crystal, symmetry, case, functional, atomic volume [A^3/atom]
FeIr5, Cmmm, +2.4% axial strain in the [100] direction, DFT (PBEsol), 13.7
AgAuPt8, P2/m, -, OFR2, 15.4
S2Sc2Te, Cc, -, PET-OMAD-S (machine-learned potential), 22.5
Cu3Si, P63/mmc, -, PET-MAD-S 1.6 (machine-learned potential), 11.6